Calculated properties

We ran r2SCAN+U on a (100) slab of monoclinic HfVF₆ [C2/m, No. 12] (top layer half a layer of F, then 2 F and HfV) and found that its surface relaxation Δz of the outer F atoms (relative to the slab center, outward positive) is -0.01 Å. When a (010) slab of orthorhombic lead sulphide (PbS) [Cmcm, No. 63] (top layer Pb, then S) is calculated with r2SCAN+rVV10, the surface relaxation Δz of the outer Pb atoms (relative to the slab center, outward positive) is 0.00 Å. When a (110) slab of monoclinic Ti₅NbO₁₂ [C2/m, No. 12] (top layer O, then O and 2 Ti) is calculated with DFT (r2SCAN), the surface relaxation Δz of the outer O atoms (relative to the slab center, outward positive) is 0.21 Å. We ran DFT (r2SCAN) on a (10-10) slab of hexagonal Ba₆Y₂Ti₄O₁₇ [P6₃/mmc, No. 194] (top layer 2 O (out of Ba₄Ti₄O₆), then 2 O, Ba₄Ti₄O₄ (out of Ba₄Ti₄O₆) and 8 O) and found that its surface relaxation Δz of the outer O atoms (relative to the slab center, outward positive) is -0.47 Å. We ran r2SCAN+rVV10 on a (31-1) slab of monoclinic ordered SrSe₀.₂₅S₀.₇₅ [C2/m, No. 12] (top layer Sr₄SeS₃, then Sr₄SeS₃) and found that its surface relaxation Δz of the outer Sr atoms (relative to the slab center, outward positive) is -0.06 Å, its surface relaxation Δz of the outer S atoms (relative to the slab center, outward positive) is -0.02 Å and its surface relaxation Δz of the outer Se atoms (relative to the slab center, outward positive) is 0.10 Å. We ran DFT (r2SCAN) on a (210) slab of orthorhombic AuSn [Pnma, No. 62] (top layer AuSn, then AuSn) and found that its surface relaxation Δz of the outer Sn atoms (relative to the slab center, outward positive) is -0.17 Å and its surface relaxation Δz of the outer Au atoms (relative to the slab center, outward positive) is -0.09 Å. When the (100) surface of K2Y4Cu4Se9 [C2/m] (ending in half a plane of Se over K) is calculated with DFT (r2SCAN), the surface relaxation Δz of the outer Se atoms (relative to the slab center, outward positive) is -0.33 Å. When the (10-10) surface of La3NiInS7 [P63] (ending in S over S and La) is calculated with DFT (r2SCAN), the surface relaxation Δz of the outer S atoms (relative to the slab center, outward positive) is -0.40 Å.